Computed values

When AlN:Sc (16.7 cat%), layered hexagonal structure with the layers fixed flat (epitaxially strained to the (0001) plane of the wurtzite phase at 0% biaxial strain, single Al₄₀Sc₈N₄₈ SQS) is calculated with r²SCAN+rVV10, the effective coordination number of Al is 3.5, the mean bond length of aluminum atoms is 1.838 angstrom, the effective coordination number of Sc is 4.4, the mean bond length of scandium atoms is 2.025 angstrom, the effective coordination number of N is 3.5 and the mean bond length of nitrogen atoms is 1.860 angstrom.

We ran r²SCAN on r²SCAN+rVV10 geometries on the reaction Si-O + H2 → Si-H + H-O of one molecule with one Si-O bond in OSG (SiCOH) with a Si-CH₂-Si to Si-O-Si ratio of 1:3 (Si₃₂C₁₆O₄₈H₃₂ cell) (3-bond average, typical sites) (remark: barely checked against measurements; the glass is a bond-switching model; probably about 0.2 eV too low, to judge by coupled cluster on molecules) and found that its saddle-point energy (isolated molecule + pristine glass taken as zero) is 2.90 eV and its activation energy relative to the molecule's lowest-energy state next to the bond is 2.90 eV.

We ran r²SCAN+rVV10 on a T-phase (P4mm) PbTiO₃ (001) layer between two grounded Rh (001) contacts (17 cation planes thick, ending in TiO2, fcc Rh strained to fit the film, abrupt single-domain model, planes counted from the interface that the polarization points away from) (remark: not checked against measurements) and found that its out-of-plane polar off-centering of cations relative to anions in cation plane 1 is 0.25 angstrom, its out-of-plane polar off-centering of cations relative to anions in cation plane 2 is 0.34 angstrom, its out-of-plane polar off-centering of cations relative to anions in cation plane 3 is 0.28 angstrom, its out-of-plane polar off-centering of cations relative to anions in cation plane 4 is 0.35 angstrom, its out-of-plane polar off-centering of cations relative to anions in cation plane 5 is 0.27 angstrom and its out-of-plane polar off-centering of cations relative to anions in cation plane 6 is 0.35 angstrom.

When O_i defect in amorphous Ga-Zn oxide, cation ratio Ga:Zn = 1:2 (at a site where it rests at charge 0 as a peroxide ion, with O bonded to Zn at 1.97 Å, Ga at 2.21 Å, Zn at 2.24 Å, and O bonded to Zn at 1.93 Å, Zn at 2.00 Å, Fermi level at the conduction band minimum, against ½O2) is calculated with HSE06 (relaxed in HSE06) (remark: a learned potential made the glass; not checked against measurements, and a related check on crystals missed; one site in one model), the E_form, charge state 0 is 0.98 eV and the E_form, charge state -1 is 0.16 eV.

When the reaction Ti(N(CH3)2)* + H* → Ti* + HN(CH3)2* on Si-terminated C49-TiSi2(021) (axes a < c < b) is calculated with RPBE//rev-vdW-DF2 (remark: this method puts whole depositions too far uphill), the ΔE of reaction with adsorbates at infinite separation is 0.79 eV.

We ran transition-state theory on ωB97M-V//PBE0-D3(BJ) on the gas-phase reaction PH2(NHtBu) → PH2(NH2) + Me2C=CH2 (remark: not checked against measurements) and found that its decadic logarithm of k∞ in s⁻¹ at a temperature of 200 °C is -19.0, its decadic logarithm of k∞ in s⁻¹ at a temperature of 300 °C is -13.2 and its decadic logarithm of k∞ in s⁻¹ at a temperature of 400 °C is -9.1.

When an O atom (bonded to 2 In, 1 Ga and 1 Zn; 3.35 Å from the defect) at an O vacancy holding one H (charge +1; as H on metal; the missing O was bonded to 3 In and 1 Ga; nearest metals In at 2.2 Å, Ga at 2.3 Å, In at 2.3 Å, In at 2.7 Å and Ga at 3.6 Å) in non-crystalline InGaZnO₄ is calculated with HSE06 on r²SCAN geometries (remark: such values missed their lab check; a learned potential made the glass), the C_Q (e²qQ/h) of ¹⁷O is -2.22 MHz.

When interstitial Hf in diamond cubic Si in Fd-3m (charge +2, spin 1, about C3v symmetry, nucleus: Si with 4 Si at 2.35 to 2.52 Å and 1 Hf at 2.78 Å, 2.78 Å from the atom with the most spin, mean of 3 alike) is calculated with HSE06 (remark: the ground state is unsure), the atomic spin population (Voronoi partitioning) is 0.081 electrons, the p contribution to the site's PAW-sphere spin magnetisation is 0.012 electrons and the atomic d spin population ρd (PAW sphere) is 0.005 electrons.